Task: estimate the HSE06 on r2SCAN geometries result for an O atom (bonded to 1 In, 1 Ga and 2 Zn; 3.59 Å from the defect) at interstitial H (charge -1; as a hydroxyl; nearest metals Zn at 2.5 Å, Ga at 2.6 Å, Zn at 2.6 Å, Ga at 2.8 Å and In at 2.8 Å) in InGaZnO₄ quenched into the amorphous state at 270 K ps⁻¹ (remark: such values missed their lab check; a learned potential made the glass; it may ionize in a larger cell; metals trap two of the electrons, and in HSE06 such forms are almost never as stable as charge +1).
Answer: quadrupole coupling C_Q of ¹⁷O 4.00 MHz